Task: estimate the r²SCAN result for amorphous InGaZnO<sub>4</sub> containing an O_i defect (site relaxing to a peroxide at q = 0, with O–Ga = 1.84 Å and O–In = 2.18 Å on one O, O–Zn = 1.98 and 2.02 Å on the other) (remark: a learned potential made the glass; not checked against measurements, and a related check on crystals missed; a single hole may be bound too weakly; one site in one model).
Answer: (0/−1) CTL below the CBM 0.82 eV, (−1/−2) CTL below the CBM 0.92 eV, (0/−1) CTL above the VBM 0.72 eV and (−1/−2) CTL above the VBM 0.62 eV